Crystal & Symmetry & System & Method & Lowest optical phonon at the zone centre (negative if imaginary) [cm⁻¹] \\
\hline
Cs3RbTe2 & P-4m2 & -0.75% biaxial strain in the (001) plane & PET-OMat-S (machine-learned potential) & 34.44 \\